## SnCl3 [R-3c]
r2SCAN+rVV10 results
magnetic moment: 0.0 μB per atom